r²SCAN run on Mo3WO12 (Cm), at 2 GPa finished: largest Mo–ligand distance in the first coordination shell = 1.787 angstrom, change in cell volume = -1.513 %
HSE run on ZnMoO4 (P2/c), -4.5% biaxial strain in the (100) plane finished: largest Mo–ligand distance in the first coordination shell = 1.856 angstrom, strain component in the direction normal to (100) = 4.103 %